Computed values

formula, system, theory, remark, result
"SiH(NMe2)3 adsorbed on hydroxylated β-Ga2O3(010), with 5.8 terminal OH and 5.8 bridging OH per nm²", "molecular adsorption, coverage 0.73 nm⁻²", r2SCAN+rVV10, -, deformation energy of the surface 0.05 eV; deformation energy of the adsorbate 0.06 eV; interaction energy of the deformed adsorbate and surface -1.10 eV; nonlocal dispersion term of the adsorption energy -0.52 eV
SiH2Cl2 adsorbate on a clean TaC(100) substrate, "molecular adsorption, coverage 0.78 nm⁻²", r2SCAN+rVV10, "at best metastable, as a reacted form is lower in r2SCAN+rVV10", deformation energy of the surface 0.49 eV; deformation energy of the adsorbate 2.65 eV; interaction energy of the deformed adsorbate and surface -5.04 eV; nonlocal dispersion term of the adsorption energy -0.48 eV; zero-point energy change on adsorption 0.01 eV; highest harmonic wavenumber of the adsorbate 1531 cm-1
acetic acid adsorbed on α-cristobalite SiO2(101) with 4.9 Si-H per nm², "molecular adsorption, coverage 0.61 nm⁻²", r2SCAN+rVV10, "at best metastable, as a reacted form is lower in r2SCAN+rVV10", deformation energy of the surface 0.04 eV; deformation energy of the adsorbate 0.01 eV; interaction energy of the deformed adsorbate and surface -0.46 eV; nonlocal dispersion term of the adsorption energy -0.20 eV
"SiHCl3 adsorbed on hydroxylated rutile SnO2(110), with 4.7 terminal OH and 4.7 bridging OH per nm²", "coverage 0.78 per nm², intact", r2SCAN+rVV10, -, deformation energy of the surface 0.01 eV; deformation energy of the adsorbate 0.01 eV; interaction energy of the deformed adsorbate and surface -0.50 eV; nonlocal dispersion term of the adsorption energy -0.32 eV; zero-point energy change on adsorption 0.02 eV; highest harmonic wavenumber of the adsorbate 2350 cm-1